Q: What does r2SCAN meta-GGA give for Al$_3$Ru$_4$Si (P4/mmm)?
A: The reflectivity (450 nm) is 36 %, the reflectivity (550 nm) is 25 %, the reflectivity (633 nm) is 30 % and the reflectivity (650 nm) is 38 %.

Q: What does r2SCAN meta-GGA give for ZnZr$_2$ScO (P4/mmm)?
A: The reflectivity (450 nm) is 52 %, the reflectivity (550 nm) is 52 %, the reflectivity (633 nm) is 50 % and the reflectivity (650 nm) is 51 %.

Q: What does r2SCAN meta-GGA give for Ca2Au4Zn3Al (P-4m2)?
A: The reflectivity (450 nm) is 65 %, the reflectivity (550 nm) is 75 %, the reflectivity (633 nm) is 76 % and the reflectivity (650 nm) is 76 %.

Task: estimate the r2SCAN meta-GGA result for Ag$_4$Pd$_5$Mg (P4/mmm).
Answer: reflectivity (450 nm) 53 %, reflectivity (550 nm) 60 %, reflectivity (633 nm) 61 % and reflectivity (650 nm) 61 %